First-principles data

We ran r2SCAN on a (010)-oriented surface of Pt3Cu7 (C2/m) (5.6 Å thin film) and found that its mean nearest-neighbor separation is 2.543 angstrom, its distance between the top and bottom atomic planes of the slab is 3.754 angstrom and its separation of the closest pair of atoms is 2.520 angstrom.
When the (110) surface of In3Se4 (C2/m) (7.6 Å film) is calculated with r2SCAN, the mean nearest-neighbor separation is 2.642 angstrom, the distance between the top and bottom atomic planes of the slab is 6.574 angstrom and the separation of the closest pair of atoms is 2.567 angstrom.